| Formula | Symmetry | System | Theory | Remark | Result | observed |
|---|---|---|---|---|---|---|
| orthorhombic O5TiW | Pmn2_1 | (010) biaxial strain, ε = +1% | DFT-PBEsol | - | total energy per atom referenced to zero strain 2.921 meV/atom; average in-plane normal stress (+ tensile, − compressive) 3.867 GPa | - |
| V2TaNbO8 | C2/m | +3% uniaxial strain along [100] | DFT-PBEsol | - | total magnetic moment per atom 0.32 μB per atom | - |
| pyrite-type RuS2 | Pa-3 | at 9 GPa | PET-OMAD-S+D3(BJ) (machine-learned potential) | without LO-TO splitting | ω_max(Γ) 469 cm⁻¹ | - |
| nitratine (sodium nitrate) | - | uniaxial [11-20] strain of +1% | HSE06@PBE | - | theoretical direct gap E_g,dir 5.508 eV | - |
| tetragonal manganese selenide (MnSe) | I-4m2 | - | DFT-PBEsol | - | max. atomic spin moment m_s 3.991 μ_B | - |
| Mg2SiO4 | P-3m1 | - | DFT-PBEsol | - | a 5.947 Å; unit cell dimension c 4.791 Å; mass per unit volume 3.184 g/cc; mean distance to the closest neighbouring atom 1.774 Å; smallest first-neighbour distance of magnesium 2.049 Å; maximum distance from Mg to its first-shell neighbors 2.211 Å | Mg2SiO4 (Pnma): density = 3.2 g/cm³ (theoretical density) |
| trigonal P2PbSi | P3m1 | at 8 GPa | r2SCAN+rVV10 | - | volume per atom 22.1 Å³ per atom | - |
| orthorhombic germanium difluoride (GeF2) | P2_12_12_1 | - | rev-vdW-DF2 | - | theoretical E_gap 4.08 eV | - |
| hexagonal HfN2Ti | P-6m2 | (10-10) biaxial strain, ε = -2% | DFT-PBEsol | doubtful | total energy per atom referenced to zero strain 17.50 meV/atom | - |
| Ga2CO | P-6m2 | - | DFT-PBE | - | average DOS within approximately ±0.2 eV of the Fermi level 0.098 states/eV per atom | - |
| monoclinic C6Si5Sn | Cm | - | PET-OMAD-S+D3(BJ) (machine-learned potential) | - | B_0 203 GPa | - |
| orthorhombic AlAs2Ga3P2 | Pmm2 | - | HSE06@PBE | - | theoretical E_gap 1.84 eV | - |
| cubic sodium oxide (Na2O) | Fm-3m | under +3% shear between [001] and [110] | DFT (LDA) | doubtful | harmonic mean of the directional hole effective masses 1.410 m_0 | - |
| trigonal S6Sn2Ti | P-3m1 | - | PET-OMat-S+D3(BJ) (machine-learned potential) | - | Hill shear modulus 19.36 GPa; polycrystalline Young's modulus (Hill) 49.51 GPa; C11 133.5 GPa; C12 39.58 GPa; C13 12.69 GPa; C33 30.60 GPa | - |
| tetragonal CdO6Sn5 | P4mm | - | PBE+D3(BJ) | doubtful: the gap is so narrow that the bands may be crossed or inverted | theoretical E_gap 0.11 eV | - |
| orthorhombic Cd2SeTe | C222 | ordered variant in C222 | DFT-r2SCAN | - | a 6.345 Å; b-axis lattice constant 19.03 Å; unit cell dimension c 6.348 Å; mass per unit volume 5.608 g/cc; mean distance to the closest neighbouring atom 2.707 Å | - |
| orthorhombic aluminum tantalate (AlTaO4) | Pbcn | (010) biaxial strain, ε = -1.6% | MACE-MPA-0 (machine-learned potential) | without LO-TO splitting | ω_max(Γ) 839 cm⁻¹ | - |
| trigonal MoS2TaTe2 | P3m1 | - | rev-vdW-DF2 | - | volume per atom 22.1 Å³ per atom | - |
| MoTe4W | - | 2D sheet, uniaxial strain of +0.75% in the sheet plane, transverse to the shortest primitive vector | Stillinger-Weber (force field) | - | total energy per atom referenced to zero strain 0.526 meV/atom; uniaxial stress as force per unit width (positive for tension) 0.610 N/m | - |
| cubic AlGaP2 | F-43m | - | DFT-PBE | - | volume per atom 20.9 Å³ per atom | - |
| rhombohedral Al2CuTi | R3m | - | AM05 | - | average DOS within approximately ±0.2 eV of the Fermi level 0.590 states/eV per atom | - |
| orthorhombic CoCuSn2 | Pnnm | - | SevenNet-0 (machine-learned potential) | - | Hill shear modulus 28.03 GPa; polycrystalline Young's modulus (Hill) 76.60 GPa | - |
| rhombohedral MnO3Zr | R-3 | uniaxial [1-100] strain of -1.6% | rigid-ion Morse (force field) | - | volume per atom 12.6 Å³ per atom | - |
| trigonal AlAsInP | P3m1 | cell parameters taken from InGaPAs | DFT-r2SCAN | - | theoretical direct gap E_g,dir 1.075 eV | - |